formula, symmetry, system, method, remark, result
monoclinic HfO2, -, "lead substituting for hafnium, total spin moment of 0 μB in the 0 charge state and 1 μB in the -1 charge state", r2SCAN + one-dimensional multiphonon theory with HSE06 coupling, "one charge is never the lowest (negative U); such values missed their lab check badly, and real capture can be far faster", "direct non-radiative multiphonon capture cross-section for electrons at 300 K, defect initially in charge state 0 1.1e-16 cm²"
β-Si3N4, -, "germanium substituting for silicon next to a nitrogen vacancy, 3-coordinate N site, mean N–Si bond length 1.73 Å, spin-only moments 1 μB (charge 0) and 0 μB (charge -1), charge -1 in a higher-lying local minimum", HSE06 + one-dimensional multiphonon theory, "from an extrapolated curve; other routes probably dominate; such values missed their lab check badly, and real capture can be far faster", "direct multiphonon hole capture cross-section at 300 K, charge state -1 7.9e-21 cm²; direct multiphonon hole capture cross-section at 150 K, charge state -1 3.2e-21 cm²; direct multiphonon hole capture cross-section at 450 K, charge state -1 3.1e-20 cm²; Cp (300 K, direct multiphonon capture, defect charge q = -1 before capture) 9.1e-14 cm³/s; activation energy of the hole capture cross section near 300 K for charge state -1 0.07 eV"
diamond cubic Si, Fd-3m, "Pt on Si's site next to interstitial Na, net spin 1 μB at charge 0 and 0 μB at charge -1", r2SCAN + one-dimensional multiphonon theory with HSE06 coupling, "the spin is unsure; from an extrapolated curve; other routes probably dominate; such values missed their lab check badly, and real capture can be far faster", "direct multiphonon hole capture cross-section at 300 K, charge state -1 6.7e-22 cm²"
GaN, -, "chromium substituting for gallium, total spin moment of 2 μB in the +1 charge state and 3 μB in the 0 charge state", HSE06 + one-dimensional multiphonon theory, "from an extrapolated curve; other routes probably dominate; such values missed their lab check badly, and real capture can be far faster", "direct non-radiative multiphonon capture cross-section for electrons at 300 K, defect initially in charge state +1 5.1e-17 cm²; direct non-radiative multiphonon capture cross-section for electrons at 150 K, defect initially in charge state +1 8.7e-17 cm²; direct non-radiative multiphonon capture cross-section for electrons at 450 K, defect initially in charge state +1 4.1e-17 cm²; nonradiative electron capture coefficient at 300 K, direct multiphonon emission, for a center initially in charge state +1 1.3e-09 cm³/s; Ea of the electron capture cross section around 300 K, defect initially in charge state +1 -0.02 eV"
α-quartz SiO2, -, "sodium interstitial defect, spin-polarized, total moment 1 μB at charge state 0 and 0 μB at charge state -1, not the lowest-energy structure but a metastable one at charge state 0", r2SCAN + one-dimensional multiphonon theory with HSE06 coupling, "one charge is never the lowest (negative U); one vibration describes it poorly; near or past the s-wave limit, so it only shows fast capture; such values missed their lab check badly, and real capture can be far faster", "direct non-radiative multiphonon capture cross-section for electrons at 300 K, defect initially in charge state 0 3.6e-13 cm²"
4H-SiC, P63mc, "Ga on Si's site, on the hexagonal site of Si, net spin 1 μB at charge 0 and 0 μB at charge -1", HSE06 + one-dimensional multiphonon theory, "the carrier changes its orbital on the way; from an extrapolated curve; near or past the s-wave limit, so it only shows fast capture; such values missed their lab check badly, and real capture can be far faster", "direct multiphonon hole capture cross-section at 300 K, charge state -1 1.8e-12 cm²; direct multiphonon hole capture cross-section at 150 K, charge state -1 3.7e-12 cm²; direct multiphonon hole capture cross-section at 450 K, charge state -1 1.2e-12 cm²; Cp (300 K, direct multiphonon capture, defect charge q = -1 before capture) 1.7e-05 cm³/s; activation energy of the hole capture cross section near 300 K for charge state -1 -0.03 eV"
InGaZnO4, P2/m, "zinc vacancy, ordered cation arrangement, net magnetization 1 μB (q = +1), 0 μB (q = 0)", r2SCAN + one-dimensional multiphonon theory with HSE06 coupling, "one charge is never the lowest (negative U); from an extrapolated curve; such values missed their lab check badly, and real capture can be far faster", "direct multiphonon hole capture cross-section at 300 K, charge state 0 2e-15 cm²"